First-principles data

According to MS-PBEl, Si in Cmcm has an electronic density of states near the Fermi level (within about 0.2 eV) of 0.372 states/eV per atom and an average electron speed at the Fermi level of 14.98 10⁵ m/s.
At the SevenNet-0 (machine-learned potential) level, Al2Si2S3O3 in P1 shows a volume of 14.8 Å³/atom.
At the PET-OMat-S (machine-learned potential) level, ordered Zr0.5Ti0.5N in R-3m shows a volume of 10.9 Å³/atom.
According to DFT (PBEsol), K2TiTeO6 in Fm-3m (remark: doubtful: two programs disagree under PBEsol) has a calculated minimum direct band gap of 1.413 eV.